Ca2SbBr [R-3m, #166] | HSE | theoretical direct gap Eg^dir 1.54 eV